DFT results

According to PBEsol, Al2InO6Sc (space group R3, no. 146) has a G_Hill of 97.07 GPa, an isotropic Young's modulus in the Voigt–Reuss–Hill (VRH) scheme of 251.4 GPa, a C11 of 357.5 GPa, a C12 of 159.1 GPa, a C13 of 120.0 GPa and a C33 of 330.1 GPa.
According to PET-OMAD-S (machine-learned potential), ordered PbSe0.5S0.5 (space group P4/mmm, no. 123) has a G_Hill of 23.61 GPa, an isotropic Young's modulus in the Voigt–Reuss–Hill (VRH) scheme of 61.22 GPa, a mixing energy relative to PbSe and PbS in the Fm-3m structure of 11.08 meV/atom, a Hill-averaged Poisson ratio of 0.296, a polycrystalline longitudinal elastic wave velocity v_l of 3.183 km/s and a shear sound speed (polycrystalline) of 1.713 km/s.
According to PBEsol, Ge3Si2Sn (space group P3m1, no. 156) has a G_Hill of 43.30 GPa, an isotropic Young's modulus in the Voigt–Reuss–Hill (VRH) scheme of 107.3 GPa, a C11 of 129.3 GPa, a C12 of 40.47 GPa, a C13 of 33.07 GPa and a C33 of 145.9 GPa.
According to SevenNet-0 (machine-learned potential), Ga2InO6Sc (space group R3, no. 146) has a G_Hill of 67.65 GPa, an isotropic Young's modulus in the Voigt–Reuss–Hill (VRH) scheme of 180.4 GPa, a C11 of 300.6 GPa, a C12 of 155.9 GPa, a C13 of 119.7 GPa and a C33 of 245.6 GPa.
At the PET-OMat-S (machine-learned potential) level, WSBr (space group F-43m) shows a G_Hill of 27.92 GPa, an isotropic Young's modulus in the Voigt–Reuss–Hill (VRH) scheme of 70.26 GPa, a C11 of 75.07 GPa, a C12 of 35.07 GPa, a C44 of 34.91 GPa and a Hill-averaged Poisson ratio of 0.258.
According to PET-MAD-S 1.6 (machine-learned potential), AsNbPTa (space group Pc, no. 7) has a G_Hill of 98.31 GPa, an isotropic Young's modulus in the Voigt–Reuss–Hill (VRH) scheme of 246.1 GPa, a Hill-averaged Poisson ratio of 0.252, a polycrystalline longitudinal elastic wave velocity v_l of 5.596 km/s, a shear sound speed (polycrystalline) of 3.224 km/s and a Θ_D (elastic) of 417.2 K.
According to SevenNet-0 (machine-learned potential), CrN5Ti2Zr2 (space group Immm, no. 71) has a G_Hill of 102.5 GPa, an isotropic Young's modulus in the Voigt–Reuss–Hill (VRH) scheme of 270.8 GPa, a Hill-averaged Poisson ratio of 0.321, a polycrystalline longitudinal elastic wave velocity v_l of 7.913 km/s, a shear sound speed (polycrystalline) of 4.061 km/s and a Θ_D (elastic) of 614.7 K.
According to SevenNet-0 (machine-learned potential), Na3S4Se2Y3 (space group P-1, no. 2) has a G_Hill of 22.52 GPa, an isotropic Young's modulus in the Voigt–Reuss–Hill (VRH) scheme of 57.29 GPa, a highest Γ-point phonon frequency of the simulation cell of 248.2 cm⁻¹, a mixing energy relative to NaYS2 and NaYSe2 in the R-3m structure of 3.866 meV/atom, a Hill-averaged Poisson ratio of 0.272 and a polycrystalline longitudinal elastic wave velocity v_l of 4.486 km/s.